## RhCl(CO)2 adsorbed on Rh(211) precovered with 10.3 B per nm², 1.07 nm² cell
rev-vdW-DF2 results
remark: it may split as it lands
net Bader charge on the adsorbate: -0.65 e
work function change on adsorption: 0.39 eV
highest harmonic wavenumber of the adsorbate: 1861 cm-1

## MoF5 adsorbed on F-precovered Mo(110) with 10.7 F atoms per nm², in-plane cell area 1.12 nm²
rev-vdW-DF2 results
remark: the layer rearranges into a higher form than its reference, and a lower one may exist; an adsorbed state may be short-lived; it may split as it lands; the layer has a lower arrangement that the search missed
net Bader charge on the adsorbate: -1.21 e
work function change on adsorption: 1.10 eV
highest harmonic wavenumber of the adsorbate: 618 cm-1